Calculated properties

Within DFT-PBEsol, the band of the bend of CH bonded to two C and O (mixed with the C-C stretch of CH3 bonded to C; the lower in wavenumber of 2 such; one mode per cell) at the reacting site after the step AlMe2(OiPr) → AlMe(OiPr)* + Me* on clean Mo(110) (cell area 1.1 nm²) (remark: not checked against measurements; the product may have lower forms) is found to have an infrared intensity (per cell, field normal to the surface) of 0.5 km/mol.